{"formula": "Na5LaW4O16", "sg": "I41/a", "case": "Hg substituting for Na (6-fold site), 1 in 10", "xc": "DFT (PBEsol)", "net magnetic moment of the simulation cell (spin only) [Bohr magnetons]": 1, "largest on-site spin moment [Bohr magnetons]": 0.266}
{"formula": "Hf₆AlInP₂", "sg": "Amm2, orthorhombic", "xc": "DFT (PBEsol)", "formation energy per atom [eV per atom]": -0.7}
{"formula": "Y₂S₂Se", "sg": "Immm, orthorhombic", "case": "As-on-S substitution, substitution level 1/14", "xc": "N12", "net magnetic moment of the simulation cell (spin only) [Bohr magnetons]": 0.999, "largest on-site spin moment [Bohr magnetons]": 0.274}
{"formula": "Ga₃AlPSb₃", "sg": "Pmm2, orthorhombic", "case": "Zn-on-Al substitution, substitution level 1/4", "xc": "HSE06 hybrid DFT", "theoretical max. energy gap near EF [eV]": 0.627, "theoretical electronic gap between occupied and empty levels [eV]": 0.000}
{"formula": "PdSiS₃", "sg": "C2/m, monoclinic", "case": "Au-on-Pd substitution, substitution level 1/6", "xc": "r²SCAN+rVV10", "net magnetic moment of the simulation cell (spin only) [Bohr magnetons]": 1, "largest on-site spin moment [Bohr magnetons]": 0.313}
{"formula": "Ag₃Pd₂Sn", "sg": "C2, monoclinic", "xc": "DFT (PBEsol)", "V/N [Å³ per atom]": 17}
{"formula": "Cs₂LiIrBr₆ (11-20) surface", "sg": "P-3m1, trigonal", "case": "film thickness 14.9 Å", "xc": "DFT-LDA", "electron affinity (EA) [eV]": 3.9}
{"formula": "copper iron selenide", "sg": "P-42m, tetragonal", "case": "Mg-on-Cu substitution (6-fold site), substitution level 1/8", "xc": "r²SCAN+rVV10", "theoretical max. energy gap near EF [eV]": 0.339, "theoretical electronic gap between occupied and empty levels [eV]": 0.000}
{"formula": "Sc₂NiIn₂Sn₄", "sg": "Cmmm, orthorhombic", "xc": "PET-OMat-S (machine-learned potential)", "formation energy per atom [eV per atom]": -0.4}
{"formula": "NbPt", "case": "thin (100)-oriented layer, ca. 9 Å thick", "xc": "optB88-vdW", "E_vac − EF [eV]": 4.9}
{"formula": "TaRu3Co2Al4", "sg": "Amm2", "case": "neutral Ru vacancy (next to 4 Al, 2 Co, 4 Ru and 4 Ta), 40-atom cell, from the pure elements", "xc": "r2SCAN meta-GGA", "remark": "doubtful", "formation enthalpy [eV]": 2.1}
{"formula": "Na₂PdSe₂ (1 0 0) surface", "sg": "Cmc2₁, orthorhombic", "case": "film thickness 3.7 Å", "xc": "optB88-vdW", "remark": "doubtful: it includes the strain energy of another functional's geometry", "surface energy γ [J/m^2]": 0.7}
{"formula": "U₂Co₃Si", "sg": "P6₃/mmc, hexagonal", "xc": "DFT (PBEsol)", "electronic density of states near the Fermi level (within about 0.4 eV) [states/eV per atom]": 1.571, "spin polarization near the Fermi level [%]": 3.05, "largest on-site spin moment [Bohr magnetons]": 0.109}
{"formula": "LiBaP (11-20) surface", "sg": "P6₃/mmc, hexagonal", "case": "film thickness 9.0 Å", "xc": "HSE06 hybrid DFT", "electron affinity (EA) [eV]": 1.8}
{"formula": "In₆Ga₄As₃P₅Sb₂", "sg": "Cm, monoclinic", "xc": "DFT (PBEsol)", "V/N [Å³ per atom]": 26}
{"formula": "IrCu7", "sg": "P4/mmm", "case": "neutral Ir vacancy, 32-atom cell, Cu-rich", "xc": "DFT (PBEsol)", "formation enthalpy [eV]": 1.3}
{"formula": "Zr₃NO (0001) surface", "sg": "R-3, rhombohedral", "case": "film thickness 10.4 Å", "xc": "MACE-MPA-0 (machine-learned potential)", "surface energy γ [J/m^2]": 1.4}
{"formula": "NaCa₃RuO₆", "sg": "R-3c, rhombohedral", "xc": "PBEsol+DMFT", "remark": "not the ground state", "maximum long-time d-shell magnetic moment in the paramagnetic phase [Bohr magnetons]": 2.342, "largest instantaneous d-shell magnetic moment [Bohr magnetons]": 2.660}
{"formula": "tetragonal barium molybdate", "case": "Ga-on-Mo substitution, substitution level 1/8", "xc": "r2SCAN meta-GGA", "cell length a [angstrom]": 5.622, "lattice parameter c [angstrom]": 12.79, "avg. dopant–NN distance (4 neighbors) [angstrom]": 1.838, "volume change per atom [%]": 0.454}
{"formula": "Ba₂ZnNAs", "sg": "P2₁/m, monoclinic", "case": "In-on-Zn substitution, substitution level 1/8", "xc": "r2SCAN meta-GGA", "cell length a [angstrom]": 7.186, "b [angstrom]": 4.200, "lattice parameter c [angstrom]": 9.269, "average distance from the dopant site to its nearest neighbor [angstrom]": 2.110, "volume change per atom [%]": 1.240}
{"formula": "AlPSiS", "sg": "P3m1, trigonal", "xc": "rVV10", "bulk elastic modulus [GPa]": 38}
{"formula": "Sr₂Zn₄AlSn₃", "sg": "P-4m2, tetragonal", "xc": "r2SCAN meta-GGA", "cell length a [angstrom]": 4.501, "lattice parameter c [angstrom]": 11.44}
{"formula": "Ag₃PSe₄", "sg": "Pmn2₁, orthorhombic", "case": "Te-on-Ag substitution (site 1 of 2), substitution level 1/12", "xc": "r2SCAN meta-GGA", "energy of substitution [eV]": 1.2}
{"formula": "SrCu", "sg": "P63/mmc", "case": "Pd substituting for Cu (site 2 of 2), 1 in 16", "xc": "r²SCAN+rVV10", "electronic density of states near the Fermi level (within about 0.4 eV) [states/eV per atom]": 0.549}
{"formula": "Sc₃GaO (10-10) surface", "sg": "P6₃/mmc, hexagonal", "case": "film thickness 5.3 Å", "xc": "HSEsol", "theoretical band gap Eg [eV]": 0.0}
{"formula": "Ta3V2C5", "sg": "C2/m", "case": "(100) surface, 8.9 Å film", "xc": "r2SCAN meta-GGA", "theoretical band gap Eg [eV]": 0.0}
{"formula": "barium diselenite", "sg": "C2/c, monoclinic", "case": "nanosheet, 1 layer thick", "xc": "HSE06+D3", "theoretical band gap Eg [eV]": 4.8}
{"formula": "InGa₄P₂As₃", "sg": "I-4m2, tetragonal", "case": "Al-on-Ga substitution (next to 4 As), substitution level 1/20", "xc": "HSE06 hybrid DFT", "theoretical max. energy gap near EF [eV]": 1.482, "theoretical electronic gap between occupied and empty levels [eV]": 1.482}
{"formula": "Zr₂S₃", "sg": "R-3, rhombohedral", "case": "neutral Zr vacancy defect (site 1 of 3), 40-atom supercell, Zr-rich conditions", "xc": "r2SCAN meta-GGA", "formation enthalpy [eV]": 2.2}
{"formula": "V₈N (1 0 0) surface", "sg": "P4₂/mnm, tetragonal", "case": "film thickness 17.2 Å", "xc": "SOGGA", "electronic density of states near the Fermi level (within about 0.2 eV) [states/eV per atom]": 1.071}
{"formula": "Mo₂SSe₂Te", "sg": "R3m, rhombohedral", "case": "neutral Mo antisite on the Te site, 24-atom supercell", "xc": "r²SCAN+rVV10", "net magnetic moment of the simulation cell (spin only) [Bohr magnetons]": 2, "largest on-site spin moment [Bohr magnetons]": 1.658}
{"formula": "Mn₂Au₃Al (1 1 0) surface", "sg": "P4mm, tetragonal", "case": "film thickness 4.8 Å", "xc": "r2SCAN meta-GGA", "largest on-site spin moment [Bohr magnetons]": 4.375}